DFT results

Compound	Symmetry	Case	Method	Work function [eV]
Ti5ON4	Immm, no. 71	(105) surface plane	r2SCAN	2.66
Fe2NiB	Pnma, no. 62	(011) surface plane	r2SCAN	4.65
Ti2NbTl	Cmcm, no. 63	(010) surface plane	r2SCAN	4.58
Sc3PtGe3	C2/m, no. 12	(10-1) surface plane	r2SCAN	3.55